Simulation summary

Q: What does ωB97M-V//ωB97X-D3(BJ) give for the gas-phase reaction e + H3PO4 → HOPO2OH + H⁺ + 2e (parent molecule: phosphoric acid) (remark: not checked against measurements)?
A: The thermochemical threshold at 0 K is 18.29 eV.

Task: estimate the ωB97M-V//ωB97X-D3(BJ) result for the gas-phase reaction e + CH2BrI → CHBrI + H⁺ + 2e.
Answer: thermochemical threshold at 0 K 17.57 eV

Q: What does CCSD(T)//ωB97X-D3(BJ) give for the gas-phase ion-pair formation e⁻ + RhFCl2 → RhFCl⁺ + Cl⁻ + e⁻ (remark: not checked against measurements; a ground state's spin is unsure)?
A: The thermochemical threshold at 0 K is 9.05 eV.

Q: What does CCSD(T)//ωB97X-D3(BJ) give for the gas-phase dissociative ionization e⁻ + TiCpMe2 → TiCpMe + CH3⁺ + 2 e⁻ (remark: not checked against measurements)?
A: The thermochemical threshold at 0 K is 12.40 eV.

Task: estimate the B2GP-PLYP-D3(BJ)//ωB97X-D3(BJ) result for the gas-phase dissociative ionization e⁻ + n-C3F7OCH3 → C2F5 + CH3OCF2⁺ + 2 e⁻ (parent molecule: heptafluoropropyl methyl ether) (remark: this method's mean absolute error is over its lab check's limit).
Answer: thermochemical threshold at 0 K 10.99 eV

Task: estimate the CCSD(T)//ωB97X-D3(BJ) result for the MgCl + I⁻ channel of DEA to gaseous MgClI (remark: not checked against measurements).
Answer: thermochemical threshold at 0 K 0.43 eV

Task: estimate the B2GP-PLYP-D3(BJ)//ωB97X-D3(BJ) result for the dipolar dissociation (DD) channel e⁻ + GaFCl2 → Cl⁻ + [GaFCl]⁺ + e⁻ (gas phase) (remark: not checked against measurements).
Answer: thermochemical threshold at 0 K 9.19 eV

Task: estimate the ωB97M-V//ωB97X-D3(BJ) result for the gas-phase dissociative ionization e⁻ + HfCl(OMe) → HfCl⁺ + OCH3 + 2 e⁻ (remark: not checked against measurements; the spin-orbit correction may lower a closed shell slightly too much; spin-contaminated).
Answer: thermochemical threshold at 0 K 12.30 eV

Q: What does PBE0-D3(BJ)//ωB97X-D3(BJ) give for the gas-phase dissociative electron attachment e⁻ + SnMe3(NH2) → SnMe3 + NH2⁻ (remark: not checked against measurements)?
A: The thermochemical threshold at 0 K is 2.64 eV.

Q: What does ωB97M-V//ωB97X-D3(BJ) give for the HfI + I⁻ channel of DEA to gaseous HfI2 (remark: not checked against measurements; spin-contaminated)?
A: The thermochemical threshold at 0 K is 0.80 eV.

Q: What does CCSD(T)//ωB97X-D3(BJ) give for the gas-phase dissociative ionization e⁻ + AgCl(PH3) → Ag(PH3)⁺ + Cl + 2 e⁻ (remark: not checked against measurements)?
A: The thermochemical threshold at 0 K is 10.16 eV.

Q: What does CCSD(T)//ωB97X-D3(BJ) give for the dipolar dissociation (DD) channel e⁻ + OsBr2 → Br⁻ + [OsBr]⁺ + e⁻ (gas phase) (remark: not checked against measurements)?
A: The thermochemical threshold at 0 K is 8.72 eV.

Task: estimate the r2SCAN-D4//ωB97X-D3(BJ) result for the gas-phase dissociative electron attachment e⁻ + Ni(OH)(acac) → Ni(OH)⁻ + acac (acac: acetylacetonato) (remark: not checked against measurements; a ground state's spin is unsure).
Answer: thermochemical threshold at 0 K 3.23 eV

Task: estimate the ωB97M-V//ωB97X-D3(BJ) result for the Ir(CO)3⁺ + F + 2e⁻ channel in electron ionization of gaseous IrF(CO)3 (remark: not checked against measurements).
Answer: thermochemical threshold at 0 K 12.26 eV

Q: What does r2SCAN-D4//ωB97X-D3(BJ) give for the gas-phase dissociative electron attachment e⁻ + nacnac → CH3NC(CH3)CHC(CH3)NCH2 + H⁻ (parent molecule: the neutral radical of the N,N'-dimethyl-2,4-pentanediiminato ligand) (remark: not checked against measurements)?
A: The thermochemical threshold at 0 K is 1.63 eV.

Task: estimate the ωB97M-V//ωB97X-D3(BJ) result for the dipolar dissociation (DD) channel e⁻ + CH2FBr → F⁻ + [CH2Br]⁺ + e⁻ (gas phase) (remark: not checked against measurements).
Answer: thermochemical threshold at 0 K 9.92 eV

Q: What does r2SCAN-D4//ωB97X-D3(BJ) give for the gas-phase dissociative electron attachment e⁻ + ZnMe(CF3) → Zn(CF3) + CH3⁻ (remark: not checked against measurements)?
A: The thermochemical threshold at 0 K is 3.06 eV.

Q: What does B2GP-PLYP-D3(BJ)//ωB97X-D3(BJ) give for the gas-phase ion-pair formation e⁻ + PdCp(NH2) → Pd(NH2)⁺ + Cp⁻ + e⁻ (remark: not checked against measurements)?
A: The thermochemical threshold at 0 K is 8.57 eV.

Task: estimate the ωB97M-V//ωB97X-D3(BJ) result for the gas-phase dissociative electron attachment e⁻ + FeCpCl(CO)2 → FeCl(CO)2⁻ + Cp (remark: not checked against measurements; the double hybrid and the other functionals disagree; spin-contaminated).
Answer: thermochemical threshold at 0 K 0.81 eV

Q: What does ωB97M-V//ωB97X-D3(BJ) give for the gas-phase electron-impact dissociative ionization CHF2CF2CH2F + e⁻ → CH2F⁺ + CHF2CF2 + 2e⁻ (parent molecule: 1,1,2,2,3-pentafluoropropane)?
A: The thermochemical threshold at 0 K is 13.01 eV.

Q: What does r2SCAN-D4//ωB97X-D3(BJ) give for dissociative electron attachment to gas-phase GeH2(NH2) forming NH2⁻ and GeH2 (remark: not checked against measurements)?
A: The thermochemical threshold at 0 K is 2.11 eV.

Q: What does CCSD(T)//ωB97X-D3(BJ) give for the gas-phase reaction e + SnF2Br → SnFBr + F⁺ + 2e (remark: not checked against measurements)?
A: The thermochemical threshold at 0 K is 20.14 eV.

Task: estimate the PBE0-D3(BJ)//ωB97X-D3(BJ) result for the gas-phase dissociative ionization e⁻ + Zr(NHMe)(OMe)3 → Zr(OMe)3⁺ + NHMe + 2 e⁻ (remark: not checked against measurements).
Answer: thermochemical threshold at 0 K 9.60 eV

Q: What does B2GP-PLYP-D3(BJ)//ωB97X-D3(BJ) give for the gas-phase EI fragmentation Sb(SH) + e⁻ → [SH]⁺ + Sb + 2e⁻ (remark: not checked against measurements)?
A: The thermochemical threshold at 0 K is 12.63 eV.

Q: What does r2SCAN-D4//ωB97X-D3(BJ) give for the BF⁺ + Cl + 2e⁻ channel in electron ionization of gaseous BFCl (remark: not checked against measurements)?
A: The thermochemical threshold at 0 K is 13.99 eV.

Q: What does r2SCAN-D4//ωB97X-D3(BJ) give for the gas-phase reaction e + WCl4Br → WCl3Br + Cl⁺ + 2e (remark: not checked against measurements)?
A: The thermochemical threshold at 0 K is 15.93 eV.

Task: estimate the ωB97M-V//ωB97X-D3(BJ) result for the gas-phase dissociative electron attachment e⁻ + CH2OMe → CH3OCH + H⁻ (parent molecule: methoxymethyl radical) (remark: not checked against measurements).
Answer: thermochemical threshold at 0 K 2.62 eV

Task: estimate the PBE0-D3(BJ)//ωB97X-D3(BJ) result for dissociative electron attachment to gas-phase Ta(SH)4 forming SH⁻ and Ta(SH)3 (remark: not checked against measurements; a ground state's spin is unsure).
Answer: thermochemical threshold at 0 K 1.66 eV

Q: What does PBE0-D3(BJ)//ωB97X-D3(BJ) give for the Ti(NH2) + F⁻ channel of DEA to gaseous TiF(NH2) (remark: not checked against measurements)?
A: The thermochemical threshold at 0 K is 3.11 eV.

Task: estimate the PBE0-D3(BJ)//ωB97X-D3(BJ) result for the gas-phase dissociative electron attachment e⁻ + RuCpEt(CO)2 → RuEt(CO)2 + Cp⁻ (remark: not checked against measurements).
Answer: thermochemical threshold at 0 K 1.91 eV

Task: estimate the PBE0-D3(BJ)//ωB97X-D3(BJ) result for the gas-phase ion-pair formation e⁻ + WO2(OEt)2 → WO(OEt)2⁺ + O⁻ + e⁻ (remark: not checked against measurements).
Answer: thermochemical threshold at 0 K 12.51 eV

Task: estimate the CCSD(T)//ωB97X-D3(BJ) result for dissociative electron capture by GaH yielding Ga⁻ + H in the gas phase (remark: not checked against measurements; an atom's spin-orbit lowering may be too small).
Answer: thermochemical threshold at 0 K 2.55 eV